DFT results

| crystal | space group | case | functional | remark | result |
|---|---|---|---|---|---|
| PbSi4CGe4 | Imm2 | +3% biaxial strain in the (001) plane | r2SCAN meta-GGA | - | d_max from C to its first coordination shell 2.114 Å; out-of-plane strain normal to (001) -2.619 % |
| Ta2WMoC4 | Amm2 | - | r2SCAN meta-GGA | - | d_max from C to its first coordination shell 2.288 Å |
| Ta₂W₂CN₃ | Imm2 | uniaxial [100] strain of +2.4% | r2SCAN meta-GGA | - | d_max from C to its first coordination shell 2.236 Å; average strain perpendicular to the loading direction -0.458 % |
| Si₄GeCSn₂ | Cm | +0.75% (001) biaxial strain | r2SCAN meta-GGA | - | d_max from C to its first coordination shell 1.969 Å; out-of-plane strain normal to (001) -0.528 % |
| Co₂CS | Pmn2₁ | - | DFT (PBE) | - | d_max from C to its first coordination shell 1.975 Å |
| SnSi₂CGe₂ | Imm2 | +1.2% (010) biaxial strain | DFT (PBE) | - | d_max from C to its first coordination shell 1.897 Å; out-of-plane strain normal to (010) -0.498 % |
| orthorhombic ditungsten carbide | - | uniaxial [001] strain of +1.6% | DFT (PBEsol) | - | d_max from C to its first coordination shell 2.116 Å; average strain perpendicular to the loading direction -0.463 % |
| CuC₂N₂S₂ | P1̄ | +2% (010) biaxial strain | PBE+D3(BJ) | - | d_max from C to its first coordination shell 1.182 Å; out-of-plane strain normal to (010) -0.734 % |
| Ge₉C | Cm | -1.5% (010) biaxial strain | DFT (PBEsol) | - | d_max from C to its first coordination shell 2.185 Å; out-of-plane strain normal to (010) 0.865 % |
| SiC (silicon carbide) | Pmm2 | - | r2SCAN meta-GGA | - | d_max from C to its first coordination shell 1.893 Å |
| Ti4CN3 | Cmmm | +1% biaxial strain in the (100) plane | DFT (PBE) | - | d_max from C to its first coordination shell 2.131 Å; out-of-plane strain normal to (100) -0.526 % |
| Mo₂C (dimolybdenum carbide) | Pbcn | -0.5% (001) biaxial strain | DFT-LDA | - | d_max from C to its first coordination shell 2.095 Å; out-of-plane strain normal to (001) 0.409 % |
| Ge3C2 | Cm | -0.75% biaxial strain in the (001) plane | DFT (PBE) | - | d_max from C to its first coordination shell 2.209 Å; out-of-plane strain normal to (001) 0.629 % |
| NbW3C2N2 | Pmm2 | +2% biaxial strain in the (001) plane | r2SCAN meta-GGA | - | d_max from C to its first coordination shell 2.279 Å; out-of-plane strain normal to (001) -1.009 % |
| Hf₂TiC₃ | P2/m | -1.2% (001) biaxial strain | DFT (PBEsol) | - | d_max from C to its first coordination shell 2.290 Å; out-of-plane strain normal to (001) 0.704 % |
| TaSi₃C₂Ge₂ | Pm | uniaxial [100] strain of -0.8% | DFT (PBE) | - | d_max from C to its first coordination shell 1.891 Å |
| Sn₂CSe₆ | C222 | external pressure of 4.5 GPa | DFT (PBE) | - | d_max from C to its first coordination shell 1.968 Å; relative volume change -14.11 % |
| Hf₂ZrC₃ | Cmcm | -2.4% (001) biaxial strain | DFT (PBE) | doubtful | d_max from C to its first coordination shell 2.360 Å |
| CrW₂CN₂ | Amm2 | uniaxial [100] strain of +1% | DFT (PBEsol) | - | d_max from C to its first coordination shell 2.167 Å; average strain perpendicular to the loading direction -0.194 % |
| Ta3WC2N2 | Cm | -2.4% biaxial strain in the (100) plane | DFT (PBE) | - | d_max from C to its first coordination shell 2.241 Å; out-of-plane strain normal to (100) 0.844 % |
| Ge2CO6 | C222 | at 5 GPa | DFT (PBE) | - | d_max from C to its first coordination shell 1.381 Å; relative volume change -4.235 % |
| Hf3Zr2C5 | C2/m | -0.8% uniaxial strain along [001] | DFT (PBE) | - | d_max from C to its first coordination shell 2.346 Å; average strain perpendicular to the loading direction 0.176 % |
| Ti₄Nb₂C₃N₃ | Pm | +0.8% (001) biaxial strain | r2SCAN meta-GGA | - | d_max from C to its first coordination shell 2.193 Å; out-of-plane strain normal to (001) -0.536 % |
| LiC | Immm | +2% biaxial strain in the (010) plane | DFT (PBEsol) | - | d_max from C to its first coordination shell 1.259 Å; out-of-plane strain normal to (010) -0.272 % |
| Nb₃CN₂ | C2/m | -2.25% (001) biaxial strain | DFT (PBEsol) | - | d_max from C to its first coordination shell 2.202 Å; out-of-plane strain normal to (001) 2.173 % |
| GeSiCSn | Pmn2₁ | uniaxial [001] strain of -1% | DFT (PBEsol) | - | d_max from C to its first coordination shell 1.877 Å; average strain perpendicular to the loading direction 0.316 % |
| Mo₆C₅ | C2/m | uniaxial [100] strain of +2% | DFT (PBEsol) | - | d_max from C to its first coordination shell 2.206 Å; average strain perpendicular to the loading direction -0.513 % |
| Ge2SiCN4O2 | P1 | - | DFT (PBEsol) | - | d_max from C to its first coordination shell 1.484 Å |
| ZrTa3WC5 | Cm | +0.75% biaxial strain in the (010) plane | DFT (PBEsol) | - | d_max from C to its first coordination shell 2.312 Å; out-of-plane strain normal to (010) -0.481 % |
| Co₂C (dicobalt carbide) | Pnnm | +1.2% (001) biaxial strain | DFT (PBE) | - | d_max from C to its first coordination shell 1.918 Å; out-of-plane strain normal to (001) -1.034 % |
| ordered Ge₀.₂₅Si₀.₇₅C | Cm | +2% (001) biaxial strain | DFT (PBE) | - | d_max from C to its first coordination shell 1.957 Å; out-of-plane strain normal to (001) -0.730 % |
| TaSi₂C₃ | Imm2 | +2% (001) biaxial strain | rev-vdW-DF2 | - | d_max from C to its first coordination shell 1.827 Å; out-of-plane strain normal to (001) -1.224 % |